Mn on Ta's site next to a vacancy of Ta in theta-TaN [P-6m2] (in the lowest form on its migration path) was studied in r2SCAN meta-GGA (remark: not checked against measurements), where its defect relaxation volume equals -5.1 Å³, its m_loc (solute) equals 3.5 μB and its ΔM_tot (defective minus pristine cell) equals 3.8 μB.
A fluorine–fluorine defect pair (F_O–F_O) in hafnium(IV) oxide [Pca21] (energetically preferred configuration in each charge state) was studied in DD-r2SCAN (remark: the pair may not be bound; not checked against measurements), where its relaxation volume for q = +2, EF at the VBM equals 1.1 Å³, its relaxation volume for q = +2, EF at the CBM equals 4.7 Å³, its strain derivative of the defect formation energy, dE_f/dε, for biaxial tension in the (001) plane, q = +2, EF at the VBM equals -23 meV/% and its strain derivative of the defect formation energy under uniaxial tension along [100], charge state +2, Fermi level at the VBM equals -45 meV/%.